{"compound": "KF (potassium fluoride)", "space_group": "Fm-3m, no. 225", "system": "(001) surface, d_slab = 16.0 Å", "method": "DFT-PBE", "calculated smallest direct gap [eV]": 5.537, "measured": "bulk KF (Fm-3m): band gap 11.0 eV"}
{"compound": "Al2GaInO8Zn2", "space_group": "Cm, no. 8", "method": "DFT-PBE", "formation energy [eV per atom]": -2.04}
{"compound": "PtTe", "space_group": "R-3m, no. 166", "method": "DFT-r2SCAN", "density of states within about 0.4 eV of the Fermi level [states/eV per atom]": 0.425}
{"compound": "CNbPTa", "space_group": "P-6m2, no. 187", "system": "(11-20) surface, d_slab = 4.0 Å", "method": "DFT-PBE", "work function [eV]": 4.44}
{"compound": "C2Li4N3P", "space_group": "Amm2, no. 38", "method": "vdW-DF-cx", "volume [Å³ per atom]": 15.2}
{"compound": "IrNi4PdSi8Zr2", "space_group": "Pm, no. 6", "method": "DFT-PBEsol", "density [g/cm³]": 6.977, "mean distance to the nearest neighbour [Å]": 2.364, "lattice constant a [Å]": 5.366, "lattice constant b [Å]": 3.634, "lattice constant c [Å]": 11.56, "β of the conventional cell [°]": 96.65}
{"compound": "CoNiAl2", "space_group": "P21", "system": "(100) surface, 9.1 Å film", "method": "PET-OMat-S (machine-learned potential)", "surface energy [J/m²]": 1.82}
{"compound": "ordered WSe0.5Te1.5", "system": "2D slab", "method": "DFT-HSE06", "remark": "doubtful", "electron affinity [eV]": 4.44}
{"compound": "GaAlAs2", "space_group": "P3m1", "system": "(11-20) surface, 10.0 Å film", "method": "DFT-HSE06", "calculated smallest direct gap [eV]": 2.263}
{"compound": "AlMoNb", "space_group": "P3m1, no. 156", "method": "PET-MAD-S 1.6 (machine-learned potential)", "volume [Å³ per atom]": 16.3}
{"compound": "BiLi2NbO6", "space_group": "R3, no. 146", "method": "r2SCAN+rVV10", "bulk modulus [GPa]": 79}
{"compound": "Cr2N5Ti3", "space_group": "C2/m, no. 12", "method": "PET-OMat-S (machine-learned potential)", "bulk modulus [GPa]": 227}
{"compound": "ZrGeO4 (zirconium germanate)", "space_group": "Cmmm, no. 65", "system": "(010) surface, d_slab = 16.9 Å", "method": "DFT-PBE", "surface energy [J/m²]": 0.99}
{"compound": "ordered In0.75Ga0.25Se", "space_group": "P3m1, no. 156", "system": "aluminum at the gallium position (AlGa), 1 out of 4", "method": "PBE+D3(BJ)", "lattice constant a [Å]": 3.959, "lattice constant c [Å]": 16.72, "mean distance from the doped site to its 4 nearest neighbours [Å]": 2.530, "change in volume per atom [%]": 0.031}
{"compound": "ferroelectric lithium niobate", "system": "(11-20) surface, d_slab = 7.7 Å", "method": "MACE-MPA-0+D3(BJ) (machine-learned potential)", "surface energy [J/m²]": 1.33}
{"compound": "1T-SnSe2", "space_group": "P-3m1", "system": "sheet, 1 layer", "method": "PBEsol+D3(BJ)", "cleavage energy [J/m²]": 0.67}
{"compound": "CaCoNiP2", "space_group": "I-4m2, no. 119", "system": "(100) surface, d_slab = 7.7 Å", "method": "DFT-PBEsol", "net magnetic moment [μB per atom]": 0.00}
{"compound": "SnGe", "space_group": "P63mc", "method": "DFT-PBEsol", "density of states within about 0.4 eV of the Fermi level [states/eV per atom]": 0.085, "highest zone-centre vibration of the computed cell [cm⁻¹]": 233.4}
{"compound": "As2Ir2La", "space_group": "P4/nmm, no. 129", "method": "PW91", "remark": "doubtful: it includes the strain energy of another functional's geometry", "formation energy [eV per atom]": -0.77}
{"compound": "CGeSn2", "space_group": "Pmn2_1, no. 31", "system": "(100) surface, d_slab = 5.8 Å", "method": "DFT-r2SCAN", "surface energy [J/m²]": 0.99}
{"compound": "ordered Zr0.5Ti0.5Si", "space_group": "Pmc2_1, no. 26", "system": "(010) surface, d_slab = 15.4 Å", "method": "DFT-PBE", "calculated band gap [eV]": 0.00}
{"compound": "HfPtS2Se2", "space_group": "Imm2", "system": "(110) surface, 5.3 Å film", "method": "HSE06+D3(BJ)-ATM", "calculated band gap [eV]": 0.86}
{"compound": "AsGa5P2Sb2", "space_group": "Cm, no. 8", "method": "DFT-PBEsol", "lattice constant a [Å]": 13.46, "lattice constant b [Å]": 4.070, "lattice constant c [Å]": 9.943}
{"compound": "S2Se2TaZr", "space_group": "Pm, no. 6", "method": "r2SCAN+D3(BJ)", "mean spacing of the layers [Å]": 6.048}